Computed values

1. pristine molybdenum (110) substrate, surface Mo atom (bonded to 10 Mo, and to O of the adsorbate; 0.2 Å above the adsorbate-free surface's top heavy atom; one of 2 alike) beside intact adsorbed Ti(OMe)4, θ = 0.89 nm⁻²: r²SCAN+rVV10 length of the shortest molybdenum–molybdenum bond 2.74 angstrom, longest Mo-Mo bond distance 3.19 angstrom, substrate–adsorbate bond distance d(Mo–O) 2.14 angstrom
2. the aqueous reaction H2O2 + SiH3(OH) → H2O + SiH2(OH)2, undissociated molecules at 1 mol/L in pure water, no explicit solvent: r²SCAN-D4/SMD//B3LYP-D4 (remark: checked against only a few measurements) G(products) − G(reactants) at 25 °C -438.2 kJ/mol
3. amorphous In-Zn oxide (In:Zn = 1:3), O atom (bonded to 1 In and 3 Zn; 3.36 Å from the defect) at interstitial H (charge +1; as a hydroxyl; nearest metals Zn at 2.3 Å, Zn at 2.5 Å, Zn at 2.5 Å, Zn at 2.5 Å and In at 2.6 Å): r2SCAN (remark: not checked against measurements; a learned potential made the glass; without the cell's charged background, about 0.2 eV higher per unit of positive charge; with the core hole its sign may differ) initial-state ΔBE(O 1s) vs. the O mean in the defect-free film 0.13 eV, initial-state O 1s core-level shift (CLS) from the same atom's binding energy in the pristine structure 0.34 eV
4. 3C-SiC (F-43m), B on Si's site next to a vacancy of Si, 3C polytype, charge -1, spin 1, about Cs symmetry, nucleus: C with 1 B at 1.66 Å and 2 Si at 1.88 Å, 3.58 Å from the atom with the most spin: PBEsol on HSE06 geometries (remark: the ground state is unsure; may be spin-contaminated) isotropic ¹³C hyperfine coupling constant -8.16 MHz, axial component b of the carbon-13 hyperfine tensor (A∥ = a + 2b) -7.69 MHz, N↑ − N↓ in the atom's Voronoi cell -0.174 electrons
5. perovskite SrZrO3 with 1 Sc for Zr and 1 Ta for Zr in 8 formula units, lowest arrangement found, stress-free, space group P-1: PBEsol (remark: not checked against measurements) calculated band gap 3.3 eV
6. hydroxylated anatase TiO2(001) at a terminal OH coverage of 4.7 nm⁻², C atom (bonded to H and 2 N; C-N 1.33 to 1.34 Å) of intact adsorbed 1,2,4-triazole, θ = 0.78 nm⁻²: r²SCAN ΔSCF on r²SCAN+rVV10 geometries (remark: not checked against measurements; the real surface's full reconstruction is left out) core-level C 1s binding-energy shift (relative to C bonded to H and 2 N in gaseous triazole, 1.32 and 1.36 Å from its heavy neighbours) -0.20 eV, initial-state part of the C 1s shift (relative to C bonded to H and 2 N in gaseous triazole, 1.32 and 1.36 Å from its heavy neighbours) 1.26 eV, final-state (screening) part of the C 1s shift (relative to C bonded to H and 2 N in gaseous triazole, 1.32 and 1.36 Å from its heavy neighbours) -1.46 eV
7. Pca2₁ Hf0.5Zr0.5O2 with La on 6.25% and Ta on 6.25% of the cation sites, epitaxially strained to the (001) plane of the polar phase at +2% biaxial strain, in its own lowest-energy orientation, single Hf14Zr14La2Ta2O64 SQS: LDA (remark: not checked against measurements) ΔE vs. polar Pca21 film -9.4 meV per formula unit
8. encounter complex of the gas-phase protolysis WO2Cl2 + CH3C(O)OH → WO2(CH3C(O)O)Cl + HCl, singlet state: PBE0-D3(BJ)//ωB97X-D3(BJ) (remark: not checked against measurements) relative enthalpy ΔH at 298 K (isolated reactants taken as zero) -67.4 kJ/mol
9. CH3C(O)CHCCH2 adsorbed on Al/Cu-terminated η2-CuAl(001) (axes b < c < a): detailed balance with unit sticking on RPBE//rev-vdW-DF2 (remark: the same calculation in rev-vdW-DF2 missed its lab check on binding energies) log10 of the rate constant for desorption in s⁻¹ at 200 °C -2.2, log10 of the rate constant for desorption in s⁻¹ at 300 °C 1.5, log10 of the rate constant for desorption in s⁻¹ at 400 °C 4.1
10. layered hexagonal (held flat) GaN with Mg on 8.33% of the cation sites and Hf on 8.33% of the cation sites, clamped to the wurtzite phase's (0001) plane at +2% biaxial strain, one quasi-random Ga40Mg4Hf4N48 cell: PBEsol (remark: not checked against measurements) lattice parameter a 3.298 angstrom, unit-cell edge c 4.803 angstrom
11. C-type O3Y2, point defect Zr_Y, yttrium site having 6 oxygen neighbours, mean distance 2.28 Å, excess of spin-up over spin-down worth 0 μB at charge +1 and 1 μB at charge 0, charge +1 relaxed to a metastable form: r2SCAN (remark: the host also self-traps holes; such values missed their lab check) PL band width W(0 K) for hole capture by the 0 state 0.55 eV
12. atomic F adsorbed on Si-terminated MnP-type RhSi(011) (axes b < a < c) precovered with 15.2 Si per nm², supercell area of 1.58 nm²: r²SCAN+rVV10//rev-vdW-DF2 (remark: the same calculation in rev-vdW-DF2 missed its lab check on clean surfaces) adsorption energy E_ads (negative = bound) -5.41 eV, ΔE_ads relative to the clean surface (positive = weaker adsorption) 0.01 eV
13. interstitial O2 molecule in a-InGaO with In:Ga = 1:2, sites beside voids, averaged: HSE06 + transition-state theory with r²SCAN prefactors (remark: a learned potential made the glass; not checked against measurements; it may sooner change its charge at most sites; a lower hop is often missed; one hop doesn't show how mobile it is) log10 rate of the lowest-barrier O2 diffusion hop, in s⁻¹, charge state 0, T = 100 °C -9.3, log10 rate of the lowest-barrier O2 diffusion hop, in s⁻¹, charge state 0, T = 250 °C -3.2, log10 rate of the lowest-barrier O2 diffusion hop, in s⁻¹, charge state 0, T = 400 °C 0.2
14. bare, unpassivated (0001) surface of the α polymorph of Al2O3, C atom (bonded to 3 F and C; one of 2 alike) of intact adsorbed hexafluoroacetylacetone (enol), θ = 0.73 nm⁻²: r²SCAN ΔSCF on r²SCAN+rVV10 geometries (remark: not checked against measurements; at best metastable, as a reacted form is lower; a bond of the surface opens) initial-state part of the C 1s shift (relative to C bonded to 3 F and C in gaseous Hhfac, a mean over 2 such atoms) 0.29 eV
15. H diffusion along the coincidence interface of Rh(111) with bcc Ta(110), coincidence lattice with 6:5 surface cells, θ = 19.5°, ε(Ta) = -0.4%, -2.4%: PBEsol (remark: the same calculation in r2SCAN missed its lab check; an idealized interface; metastable, as the host can rebuild around the defect; the defect probably lies lower away from the interface) segregation energy from the Rh lattice interior, most stable bulk site as reference (negative = stable segregation) -0.12 eV
16. HfZrO4 (Pc), C on O's site next to Si on Hf's site, polar orthorhombic phase, Hf and Zr in alternate (001) planes, charge -1, spin 1/2, on the O site with 2 Hf and 2 Zr at a mean 2.19 Å, about C1 symmetry, nucleus: O with 1 Si at 1.68 Å and 2 Zr at 2.07 to 2.27 Å, 2.64 Å from the atom with the most spin: DD-PBE0 on HSE06 geometries (remark: this charge is never the stable one) ¹⁷O Fermi contact term -13.1 MHz, uniaxial hyperfine constant b of the oxygen-17 nucleus (A∥ = a + 2b) -4.91 MHz, electric quadrupole interaction constant eQV_zz/h of O-17 3.15 MHz, N↑ − N↓ in the atom's Voronoi cell 0.031 electrons
17. Bi3SbTe6 (R-3m, No. 166), point defect Cr_i, chemically ordered alloy: DD-RSH-CAM (remark: a lower state may be missing; this method missed its lab check on levels) ZPL energy for hole capture by the +1 charge state 0.36 eV, lattice reorganization energy λ (h⁺ capture, initial q = +1) 0.12 eV, PL band maximum ħω_max for radiative capture of a VBM hole in charge state +1 0.23 eV, PL band width W(300 K) for hole capture by the +1 state 0.19 eV
18. wurtzite GaN (P63mc), Li on Ga's site next to Mg on Ga's site, in its lowest form at each charge: HSE06 (remark: the pair may not be bound; not checked against measurements) variation in defect formation energy with Fermi level at the top of the valence band, charge state -2, isotropic volume change of -1.5% 102 meV, variation in defect formation energy with Fermi level at the top of the valence band, charge state -2, isotropic volume change of +1.5% -114 meV, change in defect formation energy at -2% biaxial strain in the (001) plane for charge state -2, with the Fermi level at the VBM 170 meV, change in defect formation energy at +2% biaxial strain in the (001) plane for charge state -2, with the Fermi level at the VBM -540 meV, formation enthalpy change of the defect in charge state -2 with uniaxial loading along [100] to -1% strain, preferred orientation, Fermi energy at the valence-band edge -44 meV, formation enthalpy change of the defect in charge state -2 with uniaxial loading along [100] to +1% strain, preferred orientation, Fermi energy at the valence-band edge -116 meV
19. gas-phase dissociative ionization e⁻ + GaMe2(tBu) → GaMe(tBu)⁺ + CH3 + 2 e⁻: CCSD(T)//ωB97X-D3(BJ) (remark: not checked against measurements) minimum energy thermochemically required for the reaction at 0 K 9.00 eV
20. gas-phase dissociation Sc(OH)(OEt)2 → Sc(OEt)2 + OH: ωB97M-V//ωB97X-D3(BJ) (remark: not checked against measurements) 0 K bond dissociation energy 5.40 eV
21. Ge-Si bond breaking by NH2O⁻(aq) in SiGe modeled as a GeH2(OH)-SiH3 cluster, 3 added explicit waters, c(etchant) = 1 mol/L, along the associative path: PBE0-D3(BJ)/SMD//B3LYP-D4 (remark: this method missed its lab check) ΔG(separated reactants → reactant complex) at 25 °C 5.6 kJ/mol, Gibbs free energy of the first transition state (Ge-O bond formation and H transfer) relative to the separated reactants at 25 °C 23.6 kJ/mol, relative Gibbs energy of intermediate 1 (adduct, 25 °C, separated reactants = 0) 9.0 kJ/mol, relative free energy of TS2 at 25 °C (Ge-Si cleavage, separated reactants taken as zero) 85.6 kJ/mol, ΔG(IM2) relative to isolated reactants (bond cleaved, new group on central atom, T = 25 °C) 71.4 kJ/mol, G_rel of the 3rd TS (H transfer, T = 25 °C, zero at separated reactants) 82.0 kJ/mol
22. β-Ga2O3, Zn_Ga–Zr_Ga center, charge +1, spin 1/2, on the Ga site with 4 O at a mean 1.84 Å and the Ga site with 6 O at a mean 2.00 Å, about C1 symmetry, nucleus: Ga with 6 O at 1.92 to 2.06 Å, 2.02 Å from the atom with the most spin: HSE06 N↑ − N↓ in the atom's Voronoi cell -0.005 electrons, s-projected spin magnetization within the atom's PAW sphere -0.003 electrons, integrated p spin density inside the atomic PAW sphere -0.005 electrons
23. O vacancy with 2 of its neighboring O swapped for 2 N, near the a-Al2O3/a-InGaZnO4 interface, depth in a-Al2O3 = 0.6 Å, relative to interface 1: HSE06 (remark: one site in one model; involves a charge at which two N have bonded as N2 or its anion; includes a wider rearrangement of the stack; an unsure charge correction; this method missed its lab check) ε(+6/0) − E_VBM, a-InGaZnO4 2.39 eV
24. As vacancy near the interface of pseudomorphic In0.5Ga0.5P on GaAs(001), interface 1, 2.1 Å into GaAs, 4×Ga coordination: TASK (remark: one site in one model; shallow levels aren't counted; the defect moves or rebonds away from this site) stable charge state at the VBM of GaAs 1 e, equilibrium charge state with EF at the conduction band edge of GaAs -3 e